Calculated properties

formula  symmetry  case  functional  result
rhombohedral ScInGaAlS$_6$  R3  biaxial ε$_∥$ = -0.5%, (11-20) plane  DFT (PBE)  E(ε) − E(0) 0.459 meV atom⁻¹; average in-plane stress (σ$_{xx}$ + σ$_{yy}$)/2 (tensile > 0) -0.643 GPa
orthorhombic ordered Mg$_{0.5}$Zn$_{0.5}$O  Pmn2$_1$  uniaxial strain ∥ [010]: -1%  DFT (PBE)  E(ε) − E(0) 0.501 meV atom⁻¹; longitudinal stress in uniaxial tension (+) or compression (−) -1.203 GPa
MnP-type FeP  Pnma  biaxial ε$_∥$ = -2%, (010) plane  PET-OMat-S (machine-learned potential)  E(ε) − E(0) 9.322 meV atom⁻¹; average in-plane stress (σ$_{xx}$ + σ$_{yy}$)/2 (tensile > 0) -5.660 GPa
orthorhombic AuCuSn$_8$  C222  uniaxial strain ∥ [010]: +1.6%  vdW-DF-cx  E(ε) − E(0) 0.691 meV atom⁻¹; longitudinal stress in uniaxial tension (+) or compression (−) 0.561 GPa
tetragonal Ba$_3$ZrTi$_2$O$_9$  P4/mmm  biaxial ε$_∥$ = +1%, (001) plane  rigid-ion Morse (force field)  E(ε) − E(0) 2.412 meV atom⁻¹; average in-plane stress (σ$_{xx}$ + σ$_{yy}$)/2 (tensile > 0) 2.807 GPa
GeSi5  I-4m2  -0.5% biaxial strain in the (110) plane  Tersoff (force field)  E(ε) − E(0) 0.460 meV atom⁻¹; average in-plane stress (σ$_{xx}$ + σ$_{yy}$)/2 (tensile > 0) -0.725 GPa
rhombohedral ordered In$_{1.5}$Al$_{0.5}$O$_3$  R3  uniaxial strain ∥ [1-100]: +0.75%  DFT (PBEsol)  E(ε) − E(0) 0.408 meV atom⁻¹; longitudinal stress in uniaxial tension (+) or compression (−) 1.647 GPa
triclinic Ag$_3$VO$_4$  P-1  biaxial ε$_∥$ = +1%, (001) plane  PET-OMAD-S (machine-learned potential)  E(ε) − E(0) 0.485 meV atom⁻¹; average in-plane stress (σ$_{xx}$ + σ$_{yy}$)/2 (tensile > 0) 0.529 GPa
rhombohedral Ni$_2$Al$_5$  R-3m  +1.6% biaxial (0001) strain at constant perpendicular cell length  PET-OMat-S (machine-learned potential)  E(ε) − E(0) 5.259 meV atom⁻¹; average in-plane stress (σ$_{xx}$ + σ$_{yy}$)/2 (tensile > 0) 3.575 GPa
ZnSe  -  uniaxial strain ∥ [111]: +2%  Stillinger-Weber (force field)  E(ε) − E(0) 2.286 meV atom⁻¹; longitudinal stress in uniaxial tension (+) or compression (−) 1.659 GPa
trigonal In$_2$Ga$_2$SSe$_3$  P3m1  +2% biaxial (0001) strain at constant perpendicular cell length  PET-MAD-S 1.6+D3(BJ) (machine-learned potential)  E(ε) − E(0) 6.696 meV atom⁻¹; average in-plane stress (σ$_{xx}$ + σ$_{yy}$)/2 (tensile > 0) 1.967 GPa
WZ AlAs  -  biaxial ε$_∥$ = +2%, (0001) plane  DFT (PBE)  E(ε) − E(0) 8.514 meV atom⁻¹; average in-plane stress (σ$_{xx}$ + σ$_{yy}$)/2 (tensile > 0) 2.868 GPa